Calculations on Y2CrN (R-3m) with HSE12s yield a single-crystal elastic constant C13 of 20.44 GPa, a single-crystal elastic constant C33 of 113.5 GPa, a single-crystal elastic constant C44 of 24.74 GPa, a highest spin magnetic moment among all atomic sites of 4.486 Bohr magnetons, a VRH Poisson's ratio of 0.245 and a polycrystalline longitudinal sound velocity of 5.032 km/s. Calculations on TiPt<sub>2</sub>Se<sub>4</sub>Te<sub>2</sub> (No. 164) with r2SCAN (remark: doubtful: it includes the strain energy of another functional's geometry) yield an enthalpy of formation of -0.69 eV per atom.